Calculated properties

CH3C(CH)CH/MoSi2(10-11) (hexagonal phase, Si termination) by rev-vdW-DF2 -> nearest surface Si distance from adsorbate C 1.86 Å, nearest surface Mo distance from adsorbate C 2.38 Å, d_max(C-H) within the adsorbate 1.10 Å, longest C-C bond length in the adsorbate 1.51 Å
CNH2–NiSi(010) adsorption system (nickel/silicon surface termination, Miller indices in the b < a < c setting) by rev-vdW-DF2 -> nearest surface Si distance from adsorbate C 1.89 Å, nearest surface Ni distance from adsorbate C 2.20 Å, nearest surface Ni distance from adsorbate N 2.07 Å, C–N bond length in the adsorbate 1.41 Å, N–H bond length in the adsorbate 1.02 Å
cyclo[CCCCHCHCH] adsorbed on Si/Ti-terminated C54-TiSi2(131) (axes a < b < c) by rev-vdW-DF2 -> nearest surface Si distance from adsorbate C 1.85 Å, nearest surface Ti distance from adsorbate C 2.08 Å, longest C-C bond length in the adsorbate 1.44 Å, d_max(C-H) within the adsorbate 1.10 Å
phenol adsorbed on bare CoSi2(111), ending in a Si-Co-Si trilayer, non-dissociative adsorption, θ = 0.91 nm⁻² by vdW-DF2 -> minimum C-Si distance between adsorbate C and surface Si 2.13 Å